With r2SCAN, we obtain for the Ta–N complex (Ta_W–N_S) in tungstenite (tungsten(IV) sulfide) (space group P6_3/mmc) (2H phase, experimental lattice parameters, -1 charge state, Cs symmetry) a mean N–W distance (defect N to 2 W neighbours) of 2.007 Å and a total spin magnetic moment of 1 μ_B.
Calculations on interstitial Ti in amorphous AlN (in charge state +1, EF = (E_VBM + E_CBM)/2, averaged over the most favourable site per cell) with DD-PBE0 on r2SCAN geometries (remark: not checked against measurements; a learned potential made the glass; an electronic state is unsure) yield a solution energy referenced to the isolated Ti atom of -4.48 eV.